Calculated properties

| Compound | Space group | Theory | Remark | Energy of mixing from Ba4O3 and Sr4O3 in the P-43m structure [meV/atom] |
|---|---|---|---|---|
| Ba3SrO3 | R3m, rhombohedral | SCAN | doubtful: it includes the strain energy of another functional's geometry | 8.711 |